{"compound": "NbIrSi", "space_group": "Pnma", "system": "(100) slab, film 9.6 angstroms in thickness", "method": "PW91", "remark": "doubtful: it includes the strain energy of another functional's geometry", "specific surface energy [J/m2]": 2.9}
{"compound": "HfPtSe4", "system": "sheet", "method": "PBE0@PBE", "EA [eV]": 4.1}
{"compound": "Ga₃PAs₂", "space_group": "P3m1", "system": "neutral As vacancy (site 2 of 2), biaxially strained by +0.5% in the (0001) plane ({111} in cubic notation), cell of 24 atoms", "method": "DFT-PBE", "mean outward NN displacement Δr around the defect [angstrom]": -0.113, "maximum atomic displacement in the host lattice [angstrom]": 0.441}
{"compound": "γ′-Cu₃Al", "system": "(001) slab, film 9.0 angstroms in thickness", "method": "DFT-PBE", "electronic density of states near the Fermi level (within about 0.2 eV) [states/eV per atom]": 0.313}
{"compound": "ordered Ga₀.₇₅Al₀.₂₅N", "space_group": "P3m1", "system": "(112̄0) slab, film 8.0 angstroms in thickness", "method": "WC", "remark": "doubtful: it includes the strain energy of another functional's geometry", "specific surface energy [J/m2]": 2.0}
{"compound": "Ba2SrTi3O9", "space_group": "Amm2", "system": "neutral Sr-on-Ba antisite (site 1 of 2), 30-atom cell, from the pure elements", "method": "PET-OMat-S (machine-learned potential)", "formation energy [eV]": -0.3}
{"compound": "Cd₂ZnS₃", "space_group": "C2", "system": "(100) slab, film 6.0 angstroms in thickness", "method": "revPBE", "valence band maximum below the vacuum level [eV]": 5.9}
{"compound": "ZnO", "space_group": "F-43m", "system": "N substituting for O, 6.25% N", "method": "DFT-HSE06", "net μ_spin per cell [μ_B]": 1}
{"compound": "Ge₆SiC", "space_group": "P3m1", "system": "(112̄0) slab, film 9.5 angstroms in thickness", "method": "DFT-PBEsol", "EA [eV]": 4.5}
{"compound": "titanium orthosilicate", "space_group": "C2", "system": "substitutional Al on the Si site, site fraction 1/6", "method": "DFT-PBEsol", "remark": "doubtful: the moment doesn't fit the electron count, so bands are partly filled on this k-mesh", "computed width of the largest electronic gap close to EF [eV]": 3.879, "computed ε(lowest unoccupied) − ε(highest occupied) [eV]": 0.000}
{"compound": "Zr₄AgCu", "space_group": "C2/m", "system": "(100) slab, film 11.4 angstroms in thickness", "method": "DFT (LDA)", "remark": "doubtful: it includes the strain energy of another functional's geometry", "specific surface energy [J/m2]": 2.5}
{"compound": "AgAuCd₂Sb₂", "space_group": "P4̄m2", "method": "DFT-PBEsol", "computed band gap [eV]": 0.0}
{"compound": "SnSi₅", "space_group": "P3m1", "system": "(112̄0) slab, hydrogen-terminated film, 8.0 Å thick", "method": "HSE06@PBE", "valence band maximum below the vacuum level [eV]": 5.1}
{"compound": "RuRhAl₂", "space_group": "P4/mmm", "system": "(110) slab, film 8.4 angstroms in thickness", "method": "DFT-PBE", "electronic density of states near the Fermi level (within about 0.2 eV) [states/eV per atom]": 0.628}
{"compound": "Hg₂PI", "space_group": "R3m", "system": "2D sheet, number of layers: 2", "method": "vdW-DF-cx", "remark": "doubtful: the k-points may have missed a band edge, or a crossing of bands", "EA [eV]": 3.6}
{"compound": "CdCoC₂O₆", "space_group": "R3̄", "method": "LDA+U", "remark": "doubtful: it includes the strain energy of another functional's geometry", "energy of mixing ΔE_mix (reference states: CdCO₃ and CoCO₃, both in space group R3̄c) [meV/atom]": -5.511}